DFT results

formula; symmetry; case; functional; remark; Ea for diffusion at constant cv [eV]
AlRu; Pm3̄m; Ca diffusion via vacancies, replacing ruthenium, with a ruthenium-site vacancy as its partner; RPBE on r2SCAN geometries; "the same calculation in r2SCAN missed its lab check; an upper bound"; 1.74
Al₃Ni₂; P3̄m1; Y diffusion via vacancies, replacing nickel, with a nickel-site vacancy as its partner; r2SCAN meta-GGA; this method missed its lab check; 1.62
Ti2AlN; P63/mmc; Zn migration by the vacancy mechanism, on Al's site, paired with a vacancy of Al; optB86b-vdW on r2SCAN geometries; the same calculation in r2SCAN missed its lab check; 0.74
Ti3SiC2; P63/mmc; Cd migration by the vacancy mechanism, on Si's site, paired with a vacancy of Si; PBEsol on r2SCAN geometries; the same calculation in r2SCAN missed its lab check; 0.81
RuSi; Pm3̄m; Ga diffusion via vacancies, replacing ruthenium, with a ruthenium-site vacancy as its partner; RPBE on r2SCAN geometries; "the same calculation in r2SCAN missed its lab check; may not be converged with the cell's size"; 2.99
TaTiN₂; I4₁/amd; Ge diffusion via vacancies, ordered-alloy cell, substitutional defect at N as a complex with a N monovacancy; r2SCAN meta-GGA; this method missed its lab check; 2.36
RuTi; Pm-3m; In migration by the vacancy mechanism, on Ti's site, paired with a vacancy of Ti; r2SCAN meta-GGA; "this method missed its lab check; an upper bound"; 2.67
NbSi₂; P6₂22; Ag diffusion via vacancies, replacing niobium, with a niobium-site vacancy as its partner; optB86b-vdW on r2SCAN geometries; "the same calculation in r2SCAN missed its lab check; an upper bound"; 4.45